Compound; Symmetry; System; Theory; Remark; Lower end of the stable charge-state range [e]
ordered In₀.₅Al₀.₅P; P4̄m2; Cu on the Al site; r²SCAN with HSE06 band edges; this method missed its lab check; -2